C7H6BrN3O (No. 2)
functional: DFT-HSE06
calculated band gap: 3.9 eV

CsMnCl3 (Pm-3m)
functional: DFT-HSE06
calculated band gap: 5.3 eV

WCuRa2O6 (No. 139)
functional: r2SCAN+U
calculated band gap: 1.8 eV

Ni2Sr3 (No. 65)
functional: DFT-r2SCAN
calculated band gap: 0.0 eV

MgEuGe (No. 62)
functional: DFT-HSE06
calculated band gap: 0.0 eV

DyNdLi2O2Se2 (No. 99)
functional: DFT-r2SCAN
remark: 4f levels left out
calculated band gap: 3.1 eV

RbGaHfSe3 (P21/m)
functional: DFT-HSE06
calculated band gap: 0.5 eV

Na6BiF12 (P-1)
functional: DFT-HSE06
calculated band gap: 2.8 eV